Simulation summary

Formula	Case	Theory	Remark	Dopant or impurity segregation energy, bulk Ru substitutional site as zero (negative if trapped) [eV]
Mo impurity at the Σ7 (21$\bar{3}$0)[0001] symmetric tilt grain boundary in hexagonal close-packed Ru	substituting for Ru 1.1 Å from the boundary plane, one solute atom per 0.61 nm²	r²SCAN	this method missed its lab check	-0.26